{"compound": "LiTlAgCl3", "space_group": "P21/m", "method": "r²SCAN+rVV10 shifted to the HSE06 gap", "long-wavelength refractive index": 1.97, "electronic part of the relative permittivity (ε_el)": 3.88, "real part of the complex refractive index at 589 nm": 2.03, "optical anisotropy Δn in the long-wavelength limit": 0.049, "optical anisotropy Δn (589 nm)": 0.055, "Abbe number (ν_d)": 24}
{"compound": "Ca₃Au₄In₄", "space_group": "Immm, No. 71", "method": "DFT-r2SCAN", "DOS at E_F with SOC [per eV per atom]": 0.47}
{"compound": "Ni(H2PO4)2·2H2O", "space_group": "P21/c", "method": "r²SCAN+U+rVV10", "average Bader charge of Ni [e]": 1.45, "average Bader charge of H [e]": 0.66, "average Bader charge of P [e]": 3.88, "average Bader charge of O [e]": -1.45}
{"compound": "C8H4Cu3N7", "space_group": "C2/c", "method": "DFT-r2SCAN", "band gap E_g neglecting spin-orbit coupling (r2SCAN) [eV]": 1.89}